DFT results

Within r2SCAN, Y2VRu3 [P63/mmc] is found to have an interband ε2 (3 eV) of 19 and an interband ε2 (5 eV) of 8.4. Within r2SCAN, Nb1 Ni6 W1 [Pmm2] is found to have an interband ε2 (3 eV) of 30 and an interband ε2 (5 eV) of 11. Within r2SCAN, Rh1 Sr1 Zn1 [P4/nmm] is found to have an interband ε2 (0.5 eV) of 17, an interband ε2 (0.75 eV) of 20, an interband ε2 (1 eV) of 17, an interband ε2 (1.25 eV) of 17, an interband ε2 (1.5 eV) of 14 and an interband ε2 (2 eV) of 13. Within r2SCAN, Pd3 Si2 Sr1 [P6/mmm] is found to have an interband ε2 (3 eV) of 6.2 and an interband ε2 (5 eV) of 5.7.